Task: estimate the r²SCAN result for Ca2MgTeS2 (Immm) (remark: doubtful: the cell and its end members may not have kept one structure).
Answer: mixing enthalpy with respect to Immm Ca2MgS3 and Immm Ca2MgTe3 67.51 meV per atom